First-principles data

MnRuRhAl [F-43m]; r2SCAN; theoretical band gap 0.00 eV
Cu$_5$ScS$_4$ [Immm]; HSE06; theoretical least direct gap 1.50 eV; theoretical band gap with spin-orbit coupling 1.50 eV
Co$_7$Si [Fm-3m]; r2SCAN; log moment slope with log volume 0.65; hydrostatic bulk modulus 203 GPa
Ta$_2$MoAu [P4/mmm]; r2SCAN; bulk modulus 222 GPa
C$_{21}$H$_{14}$F$_2$O$_2$ [P-1]; r2SCAN+rVV10; distance to the next valence band 0.08 eV
Nd$_6$TcO$_{12}$ [R-3]; r2SCAN; net moment without 4f moments 1 μB per formula unit; magnetisation without 4f moments 0.040 T
Ca$_2$Pd$_5$Au$_2$In [P4/mbm]; r2SCAN; quadrupole coupling size (In) 214 MHz; highest NQR line (In) 35.7 MHz
NbVRh2 [P4/mmm]; r2SCAN; interband ε2 (0.5 eV) 83; interband ε2 (0.75 eV) 53; interband ε2 (1 eV) 39; interband ε2 (1.25 eV) 39; interband ε2 (1.5 eV) 36; interband ε2 (2 eV) 33
C$_{16}$H$_{13}$NO$_5$S$_2$Se [P2$_1$]; r2SCAN+rVV10 shifted to the HSE06 gap; refractive index at 589 nm (at 26° from a) 1.80; refractive index at 589 nm (along b) 2.00; refractive index at 589 nm (at 30° from c) 2.01
hannebachite (Ca$_2$(SO$_3$)$_2$·H$_2$O); r2SCAN shifted to the HSE06 gap; refractive index at 589 nm (along a) 1.66; refractive index at 589 nm (along b) 1.65; refractive index at 589 nm (along c) 1.70
RbPt$_2$Te$_3$ [R-3m]; r2SCAN+rVV10; electron density of states mass 0.60 m_e; effective density of conduction states at 300 K 1.2e+19 per cm³; distance to the next conduction band 0.26 eV; hole mass 0.65 m_e; hole density of states mass 2.7 m_e; effective density of valence states at 300 K 1.1e+20 per cm³
KHgP$_3$O$_9$ [P2$_1$2$_1$2$_1$]; r2SCAN; r2SCAN gap without the coupling 3.76 eV
CsScP2S7 [C2]; r2SCAN+rVV10; elastic constant (C11) 68.6 GPa; elastic constant (C12) 13.5 GPa; elastic constant (C13) 10.0 GPa; elastic constant (C22) 42.4 GPa; elastic constant (C23) 7.0 GPa; elastic constant (C33) 23.5 GPa
MnFeGa$_2$ [P4/mmm]; r2SCAN; volume 13.4 Å³ per atom
SrRh$_2$SnP [P4/nmm]; r2SCAN; net magnetic moment 0.00 μB per atom
K$_3$Y$_3$SnS$_8$ [R-3m], Mössbauer signal from 119Sn nuclei; r2SCAN+rVV10; isomer shift against CaSnO3 or SnO2 (Sn) 1.07 mm/s; quadrupole splitting (Sn) 0.06 mm/s; field gradient Vzz (Sn) -0.75 ×10²¹ V/m²; field gradient's asymmetry (Sn) 0.00